crystal, symmetry, system, theory, result
NbO(AsO4), P4/n, (001) facet, "HSE06, as a correction to r2SCAN+rVV10", ionization energy I from DFT-HSE06 10.44 eV; HSE06 electron affinity of the most stable surface 5.70 eV
BaPdS2, Cmcm, -, r²SCAN, formation energy per atom -1.45 eV/atom